Simulation summary

* underdense amorphous InGaZnO4 of density 5.53 g/cm³, In atom (bonded to 5 O at 2.05 to 2.30 Å), quenched structure 2, no defects: r²SCAN with semicore states (remark: such values missed their lab check, which had only other elements; a learned potential made the glass) ¹¹⁵In quadrupolar coupling constant C_Q -219 MHz